Q: What does r2SCAN give for a (112)-oriented SmNbN₂ surface (space group Pnma)?
A: The work function is 3.48 eV.

Task: estimate the r2SCAN result for the (11-20) surface of MgZnSn (space group P63mc).
Answer: work function 4.22 eV